Ru2AlP (Cmcm), (100) surface plane, thickness t = 4.6 Å by r2SCAN -> electron work function 4.33 eV
SrLaCu2As2 (P-3m1), (11-20) surface plane, thickness t = 6.2 Å by PBEsol -> electron work function 3.23 eV
BaAg2VS4 (I222), (010) surface plane, thickness t = 7.0 Å by PBEsol -> electron work function 4.50 eV
TiV4Cr (C2/m), (010) surface, 8.3 Å film by r2SCAN+rVV10 -> electron work function 4.70 eV